Simulation summary

Q: What does DFT (PBE) give for Rb2TaNbO6 (I4mm, no. 107)?
A: The ΔH_mix relative to RbNbO3 (P4mm) and RbTaO3 (P4mm) is 0.240 meV per atom.